Calculated properties

Compound  System  Theory  Remark  Result
reaction Mo(N(CH3)2)4* → Mo(CH3NCH2)(N(CH3)2)3* + H* on Si-terminated tetragonal MoSi2(112) precovered with 4.8 CH3 per nm²  lateral cell area: 1.65 nm²  harmonic transition-state theory on RPBE//rev-vdW-DF2  the barrier may be too high, as the path starts above the reactants' lowest state; may be too fast, as any rise to the separated fragments isn't counted  common logarithm of the reaction probability per surface collision from the gas phase at 300 °C, layer blocking not included -42.6
Ru(CO)5(a) → Ru(CO)4(a) + CO(a) on hydrogen-precovered ruthenium (0001) at 7.5 H nm⁻²  lateral cell area: 1.59 nm²  harmonic transition-state theory on optB88-vdW//rev-vdW-DF2  the same calculation in rev-vdW-DF2 missed its lab check on clean surfaces' barriers; may be too fast, as any rise to the separated fragments isn't counted  common logarithm of the reaction probability per surface collision from the gas phase at 300 °C, layer blocking not included 0.0
reaction Si2H6* → 2 SiH3* on Ni/Si-terminated NiSi(111) precovered with 1.9 Me-amd per nm²  1.54 nm² cell, Me-amd: N,N'-dimethylacetamidinate  harmonic transition-state theory on rev-vdW-DF2  this method missed its lab check on clean surfaces' barriers; the search may have missed a lower arrangement of the layer; the barrier may be far too high, as the top wasn't joined to the reactant; getting through the layer probably has a higher barrier; no saddle, as the path falls straight to the products  common logarithm of the reaction probability per surface collision from the gas phase at 300 °C, layer blocking not included -4.2
reaction Rh(C2H4)2(acac)* → Rh(CH3C(O)CHC(CH2)O)(C2H4)2* + H* on Rh(211) precovered with 5.6 Al per nm²  1.78 nm² cell, acac: acetylacetonate  harmonic transition-state theory on r2SCAN+rVV10//rev-vdW-DF2  the same calculation in rev-vdW-DF2 missed its lab check on clean surfaces' barriers; the slab's lower magnetic state isn't used; may be too fast, as any rise to the separated fragments isn't counted  log10 of the reaction probability per gas-surface collision at 300 °C 0.0
the reaction N2H4* → 2 NH2* on Mo(321) precovered with 1.2 PhEt per nm²  1.67 nm² cell, PhEt: ethylbenzene  harmonic transition-state theory on rev-vdW-DF2  this method missed its lab check on clean surfaces' barriers; any barrier to entering the layer is left out  common logarithm of the reaction probability per surface collision from the gas phase at 300 °C, layer blocking not included 0.0
reaction Ir(MeCp)(cod)* → Ir(cyclo[C(CH2)CHCHCHCH])(cod)* + H* on Ir(111) precovered with 5.6 NH per nm²  1.61 nm² cell, cod: 1,5-cyclooctadiene  harmonic transition-state theory on optB88-vdW//rev-vdW-DF2  the same calculation in rev-vdW-DF2 missed its lab check on clean surfaces' barriers; the layer has a lower arrangement that the search missed; the barrier may be too high, as the path starts above the reactants' lowest state; the search may have missed a lower arrangement of the layer; any barrier to entering the layer is left out; may be too fast, as any rise to the separated fragments isn't counted  common logarithm of the reaction probability per surface collision from the gas phase at 300 °C, layer blocking not included -5.5
the reaction AlH3(N(CH3)3)* → AlH3* + N(CH3)3* on Al-terminated θ-CuAl2(001) precovered with 3.3 (Cp) per nm²  1.83 nm² cell  harmonic transition-state theory on RPBE//rev-vdW-DF2  the barrier may be far too high, as the path may not begin at the reactant's lowest pose; the saddle has no imaginary mode on a rigid slab; the surface itself rearranges; the layer rearranges into a higher form than its reference, and a lower one may exist; the search may have missed a lower arrangement of the layer; any barrier to entering the layer is left out; may be too fast, as any rise to the separated fragments isn't counted  common logarithm of the reaction probability per surface collision from the gas phase at 300 °C, layer blocking not included -19.8
reaction Ru(chd)(CO)3* → Ru(cyclo[CH2CHCHCHCHCH])(CO)3* + H* on Al-terminated RuAl(100) precovered with 1.2 chd per nm²  1.61 nm² cell, chd: 1,3-cyclohexadiene  harmonic transition-state theory on r2SCAN+rVV10//rev-vdW-DF2  the same calculation in rev-vdW-DF2 missed its lab check on clean surfaces' barriers; any barrier to entering the layer is left out; may be too fast, as any rise to the separated fragments isn't counted  common logarithm of the reaction probability per surface collision from the gas phase at 300 °C, layer blocking not included -5.6
dissociation of adsorbed Ti(CH3)Cl3 into adsorbed TiCl3 and CH3 on the Si-terminated (111) surface of C54 TiSi2 carrying 10.3 Cl atoms per nm²  lateral cell area: 1.36 nm²  harmonic transition-state theory on rev-vdW-DF2  this method missed its lab check on clean surfaces' barriers; the layer has a lower arrangement that the search missed; the surface itself rearranges; counts from the reactant's rearranged layer; may include a further rebuilding of the surface; may be too fast, as any rise to the separated fragments isn't counted  common logarithm of the reaction probability per surface collision from the gas phase at 300 °C, layer blocking not included -12.7